DFT results

1. orthorhombic GdNiO$_3$: r2SCAN cell volume per atom 10.8 Å³ per atom